First-principles data

formula	space group	case	method	remark	result
diamond cubic Si	Fd-3m	C on Si's site next to Sb on Si's site, net spin 0 μB at charge +1 and 1 μB at charge 0	HISS + one-dimensional multiphonon theory with HSE06 coupling	the pair isn't bound at some charges; the carrier changes its orbital on the way; such values missed their lab check badly, and real capture can be far faster	direct multiphonon-emission cross section for valence-band hole capture at 300 K, q = 0 8.8e-17 cm²
β-Ga2O3	-	Sn-Mg pair (Sn_{Ga}–Mg_{Ga}), charge +1, spin 1/2, on the Ga site with 6 O at a mean 2.00 Å and the Ga site with 6 O at a mean 2.00 Å, about C1 symmetry, nucleus: Sn with 6 O at 1.99 to 2.11 Å, part of the defect, 4.82 Å from the atom with the most spin	PBEsol on HSE06 geometries	the isotropic part lacks core polarization	a_iso(¹¹⁹Sn) 7.64 MHz; A_dip(¹¹⁹Sn) (A∥ = A_iso + 2A_dip) -0.14 MHz
θ-Al2O3	C2/m, No. 12	H-vacancy pair (H_{i}–V_{Al}), charge 0, spin 1, on the Al site with 4 O at a mean 1.77 Å, about C1 symmetry, nucleus: O with 2 Al at 1.90 Å, with the most spin	r2SCAN on HSE06 geometries	-	electric quadrupole interaction constant eQV_zz/h of O-17 -14.9 MHz; atomic spin population (Voronoi partitioning) 0.870 electrons
one hydrogen atom introduced into the amorphous Ta36Si14N50 structure	-	mean over cells	DFT-r2SCAN	not checked against measurements; a cell of the glass isn't fully settled; the settled glass's own saddles weren't calculated, which makes the barrier unsure; a learned potential made the glass	zero-point correction to the activation energy of permeation from H2 gas 0.06 eV; ZPE correction to the diffusion activation energy -0.04 eV